First-principles data

bare Si(100), with buckled dimers (p(2×2)), etch step (*Si)2(*SiF)SiF → (*Si)2SiF2 + *Si (F moving from its neighbour; once the site has reacted with 1 F2), 1.18 nm² cell by rev-vdW-DF2//r2SCAN+rVV10 (remark: r2SCAN+rVV10 missed its lab check on barriers) => reaction barrier 1.76 eV, activation energy of the reverse reaction 0.35 eV
hydrogen-passivated silicon (001) 2×1 surface with one Ge neighbour in the top layer, at the nearest equivalent site not bonded to the reaction site, reaction H* + H* → H2(g) (recombinative desorption) at neighbouring atoms of two dimers in one row (Si-H and Si-H), slab model with a 2.36 nm² lateral cell by HSE06-D3(BJ)//r2SCAN+rVV10 (remark: r2SCAN+rVV10 missed its lab check on barriers) => energy barrier 2.31 eV, reverse reaction barrier relative to the adsorbed product state 0.06 eV, overall activation energy, largest rise from any state to a later one, with desorption included 2.33 eV
β-ZrF4 (100) surface, ligand transfer F* + AlH(CH3)2 → H* + AlF(CH3)2, which hands H to a top Zr atom (originally bonded to 6 F), periodic surface cell, 1.54 nm² in area by rev-vdW-DF2//r2SCAN+rVV10 (remark: r2SCAN+rVV10 missed its lab check on barriers; a higher saddle may lie on the way; a lower path may exist) => reaction barrier with respect to the adsorbed reactant 0.57 eV, energy of the transition state relative to the isolated reactants -0.93 eV, activation energy of the reverse reaction, measured from the adsorbed products 0.27 eV, overall energy barrier, desorption included (largest energy rise from any state to any later state) 2.04 eV
methylated amorphous SiO2 (a model of SiOCH), with 2.8 Si-CH3 and 1.4 OH per nm², reaction C4H10O3P* + H2 → BuPO3H2 + H* at a full inhibitor layer of butylphosphonic acid (bound by BuPO3H2 + OH* → PC4H10O3* + H2O; 0.7 per nm²), 1.45 nm² cell by rev-vdW-DF2//r2SCAN+rVV10 (remark: r2SCAN+rVV10 missed its lab check on layers' densities and losses; one patch of a glass that a learned potential made; the slab may have a lower form) => energy barrier with respect to the adsorbed state 1.59 eV, apparent barrier (transition state vs. separated reactants) 1.50 eV, adsorbed-product state energy with respect to the isolated reactants 0.90 eV, overall energy change of reaction from isolated reactants to isolated products 1.48 eV, byproduct desorption energy, E_des 0.58 eV
bare (-111) surface of monoclinic HfO2, reaction Hf(NMe2)4 → Hf(NMe2)3* + NMe2* (dissociative adsorption), slab model with a 1.31 nm² lateral cell by ωB97M-V//r2SCAN+rVV10 (remark: r2SCAN+rVV10 missed its lab check on barriers; a higher saddle may lie on the way; other bonds change too; the saddle covers only a later part of the step) => activation energy with respect to the adsorbed reactant 1.15 eV, apparent activation energy (TS relative to the separated reactants) -3.10 eV, activation energy of the reverse reaction 0.27 eV
clean tungsten (110) surface, reaction WOCl4 → WOCl3* + Cl* at a full inhibitor layer of butanethiol (bound by BuSH → C4H9* + S* + ½ H2; 2.7 per nm²), 1.48 nm² of surface per supercell by rev-vdW-DF2//r2SCAN+rVV10 (remark: not checked against measurements; an unconfirmed saddle; the adsorbed precursor is ionized, so this holds only at about one per cell; the inhibitors move aside, over an unknown barrier; the top may be a constrained point on the way into the layer) => energy barrier with respect to the adsorbed state 0.63 eV
amorphous TiO2 with 4.1 OH/nm², reaction butanal → butanal* (bound by its C and its O), 1.46 nm² of surface per supercell by optB88-vdW//r2SCAN+rVV10 (remark: r2SCAN+rVV10 missed its lab check on barriers; one patch of a glass that a learned potential made) => energy barrier with respect to the adsorbed state 0.51 eV, apparent barrier (transition state vs. separated reactants) -0.73 eV
amorphous Al2O3 with 7.2 OH per nm², reaction ZnEt2 → ZnEt* + Et* (ZnEt2 = diethylzinc), 1.11 nm² cell by optB88-vdW//r2SCAN+rVV10 (remark: r2SCAN+rVV10 missed its lab check on barriers; a higher saddle may lie on the way; a lower path may exist; one patch of a glass that a learned potential made; other bonds change too; the slab has a lower form) => energy barrier with respect to the adsorbed state 1.36 eV, apparent barrier (transition state vs. separated reactants) 0.27 eV
amorphous WO3 with 4.1 OH/nm² (model of the native oxide on W), reaction Ru(C6H6)(chd) → C12H13Ru* + H* (by C-H scission; Ru(C6H6)(chd) = (benzene)(1,3-cyclohexadiene)ruthenium), 1.46 nm² of surface per supercell by rev-vdW-DF2//r2SCAN+rVV10 (remark: r2SCAN+rVV10 missed its lab check on barriers; a lower path may exist; one patch of a glass that a learned potential made) => energy barrier with respect to the adsorbed state 1.56 eV, apparent barrier (transition state vs. separated reactants) 0.69 eV
β-Si3N4(0001) with 6.0 F and 6.0 NH per nm², etch step (*N)2(*NH)SiF + H2O(g) → (*N)2SiF(OH)···*NH2 (H2O adding across the Si-N back bond (to *NH)), 1.50 nm² cell by HSE06-D3(BJ)//r2SCAN+rVV10 with a CCSD(T) cluster correction (remark: r2SCAN+rVV10 missed its lab check on barriers) => reaction barrier measured from the adsorbed initial state 1.83 eV, E(TS) − E(separated reactants) 1.47 eV, reverse barrier height 0.77 eV
AlN(0001), with NH2 on three in four of the top Al atoms and NH3 on the rest, reaction N-H* + Mo(C6H6)2 → N-Mo(C6H6)(C6H6·H)*, 1.00 nm² cell by HSE06-D3(BJ)//r2SCAN+rVV10 (remark: r2SCAN+rVV10 missed its lab check on barriers; a lower path may exist; the polar slab has an unscreened field) => energy barrier with respect to the adsorbed state 3.67 eV
H-covered 4H-SiC(11-20), reaction SiH2(g) + H* → SiH3* (insertion in a surface bond) at a surface Si atom, 1.07 nm² cell by ωB97M-V//r2SCAN+rVV10 (remark: not checked against measurements) => activation energy with respect to the adsorbed reactant 0.17 eV, activation energy of the reverse reaction 1.68 eV
Ge(100)-(2×1):H with one H per dimer atom, reaction Ge2H6 → GeH3* + GeH3*, 1.28 nm² of surface per supercell by HSE06-D3(BJ)//r2SCAN+rVV10 (remark: r2SCAN+rVV10 missed its lab check on barriers) => energy barrier with respect to the adsorbed state 2.58 eV, apparent barrier (transition state vs. separated reactants) 2.01 eV
amorphous Ta2O5 with 4.7 OH/nm², reaction C5H13O3Si* + H2 → C5H14O3Si + H* at a full inhibitor layer of trimethoxy(propyl)silane (bound by Si(nPr)(OMe)3 + H* → SiC5H13O2* + CH4O; 1.6 per nm²), 1.27 nm² of surface per supercell by HSE06-D3(BJ)//r2SCAN+rVV10 (remark: r2SCAN+rVV10 missed its lab check on layers' densities and losses; one patch of a glass that a learned potential made; the slab has a lower form) => energy barrier with respect to the adsorbed state 1.87 eV, apparent barrier (transition state vs. separated reactants) 1.77 eV, adsorbed-product state energy with respect to the isolated reactants 1.63 eV, overall energy change of reaction from isolated reactants to isolated products 3.12 eV, byproduct desorption energy, E_des 1.49 eV
HfSiO4 in non-crystalline form, reaction Hf-O + H2O → Hf-OH + H-O of one molecule with one Hf-O bond, one representative bond, d(Hf–O) = 2.07 Å, forming ∠Hf–O–Hf = 98° and 138°, attacked Hf bound to 6 O, leaving O to 3 Hf by rev-vdW-DF2 on r2SCAN+rVV10 geometries (remark: barely checked against measurements; a learned potential made the glass; other bonds change too; probably about 0.2 eV too low, to judge by coupled cluster on molecules; the search is unsure in glasses with a metal; includes the molecule's move from another atom, where it may react more easily; the attacked bond doesn't fully break) => reaction barrier measured from the molecule's most stable state beside the bond 1.43 eV
clean copper (111) surface, reaction HfCl4 → HfCl3* + Cl*, 0.88 nm² of surface per supercell by optB88-vdW//r2SCAN+rVV10 (remark: r2SCAN+rVV10 missed its lab check on barriers) => energy barrier with respect to the adsorbed state 0.08 eV, apparent barrier (transition state vs. separated reactants) -0.70 eV
clean TiN(100) surface, reaction Mo(NMe2)4 → C8H23MoN4* + H* (by C-H scission, on the surface's metal atoms; Mo(NMe2)4 = tetrakis(dimethylamido)molybdenum) at a full inhibitor layer of acetic acid (bound by AcOH → C2H3O2* + ½ H2; 5.6 per nm²), 1.78 nm² of surface per supercell by optB88-vdW//r2SCAN+rVV10 (remark: not checked against measurements; from a constrained structure, not a true saddle; its electronic state is in doubt) => energy barrier with respect to the adsorbed state 3.37 eV
monolayer WS2, etch step Cl2(g) → Cl (held as an anion, near the surface but with no covalent bond to it) + Cl (on 1 S) (Cl2 breaking its Cl-Cl bond), periodic surface cell, 1.39 nm² in area by RPBE//r2SCAN+rVV10 (remark: not checked against measurements) => reaction barrier with respect to the adsorbed reactant 1.76 eV, energy of the transition state relative to the isolated reactants 1.80 eV, activation energy of the reverse reaction 0.01 eV, overall energy barrier (largest energy rise from any state to any later state) 1.80 eV
amorphous SiCN:H dielectric whose H atomic fraction is 39% (represented by Si36N22C28H54), reaction Si-CH3 + HBr → Si-Br + CH4 of one molecule with one Si-CH3 bond, at the bond with the lowest-energy activated complex found by r2SCAN on r2SCAN+rVV10 geometries (remark: barely checked against measurements; the glass is a bond-switching model; probably about 0.2 eV too low, to judge by coupled cluster on molecules; a higher saddle may lie on the way) => reaction barrier measured from the molecule's most stable state beside the bond 0.69 eV
native oxide of molybdenum, modeled as amorphous MoO3 with 4.1 OH per nm², reaction C3H9OSi* + H* → C3H10OSi at a full inhibitor layer of (dimethylamino)trimethylsilane (bound by SiMe3(NMe2) + H* → SiC3H9* + C2H7N; 2.7 per nm²), 1.46 nm² of surface per supercell by optB88-vdW//r2SCAN+rVV10 (remark: r2SCAN+rVV10 missed its lab check on layers' densities and losses; an approximate top, which may be no true saddle; one patch of a glass that a learned potential made) => energy barrier 1.01 eV
bare (111)B face of GaAs reconstructed with 2×2 periodicity, reaction H2(g) → H* + H* (dissociative adsorption) at two atoms of one trimer (bare As and bare As), slab model with a 1.66 nm² lateral cell by rev-vdW-DF2//r2SCAN+rVV10 (remark: r2SCAN+rVV10 missed its lab check on barriers) => activation energy with respect to the adsorbed reactant 1.93 eV, apparent activation energy (TS relative to the separated reactants) 1.87 eV, activation energy of the reverse reaction 1.60 eV
hydroxylated tetragonal SrTiO3(001), SrO-ended, with 3.3 OH that bridge two Sr and 3.3 lattice OH per nm², etch step *Sr + *OH + HF(g) + H2O(g) → *Sr-F + H2O(g) + H2O(g) (HF turning OH into H2O, with H2O as the proton's relay, with its F going to Sr), 1.21 nm² cell by HSE06-D3(BJ)//r2SCAN+rVV10 (remark: not checked against measurements; a higher saddle may lie on the way; the saddle covers only a later part of the step; the saddle may be that of another motion; the surface is metastable, as it has a lower form) => activation energy referenced to the starting configuration of the path 0.05 eV, energy of the transition state relative to the isolated reactants -2.30 eV, overall energy barrier, desorption included (largest energy rise from any state to any later state) 1.61 eV
Cl-covered NiAl(110) (4.3 Cl/nm² on the terrace), etch step *AlCl2 + *Cl → AlCl3(g) (the Al is an adatom, and takes Cl from the terrace), periodic surface cell, 0.92 nm² in area by rev-vdW-DF2//r2SCAN+rVV10 (remark: not checked against measurements) => reaction barrier 0.26 eV, activation energy of the reverse reaction, measured from the adsorbed products 0.35 eV, overall energy barrier, desorption included (largest energy rise from any state to any later state) 1.80 eV